First-principles data

Within DFT (r2SCAN), Ba4Pb2Bi5 in P2/m is found to have a mean Pb–neighbor distance (3 nearest neighbors) of 3.106 Å.
SnPb2O4 in P1 was studied in r²SCAN+rVV10, where its mean Pb–neighbor distance (3 nearest neighbors) equals 2.208 Å.